Computed values

According to r²SCAN, Zr3O in R-3c (spin-orbit: if heavy) has a resistivity at 300 K of a square wire 8 nm wide in r2SCAN, with any correction for spin-orbit coupling of 54.9 μΩ cm. At the r2SCAN+rVV10 level, Si2Se in Cmcm (remark: without scattering by electrons) shows a lattice thermal conductivity along a at 300 K by the Boltzmann equation in r2SCAN of 26.85 W/(m K), a lattice thermal conductivity along b at 300 K by the Boltzmann equation in r2SCAN of 2.06 W/(m K), a lattice thermal conductivity along c at 300 K by the Boltzmann equation in r2SCAN of 31.99 W/(m K), a mean lattice thermal conductivity with one isotope of each element at 300 K by the Boltzmann equation in r2SCAN of 22.00 W/(m K) and a lattice thermal conductivity in its best direction at 300 K by the Boltzmann equation in r2SCAN of 31.99 W/(m K). According to r²SCAN, tetragonal palladous oxide in P42/mmc, tetragonal has a density of 8.12 g/cm³, an energy above competing phases of -128 meV/atom, a cohesive energy of 4.04 eV/atom and a states at Fermi level of 0.19 per eV per atom. Experimentally, PdO (P42/mmc) has a density of 8.2 g/cm³ and a cohesive energy of 741 kJ/mol (heats of formation). According to HSE06, β-silver vanadium trioxide in Cm, monoclinic has a calculated band gap of 3.36 eV.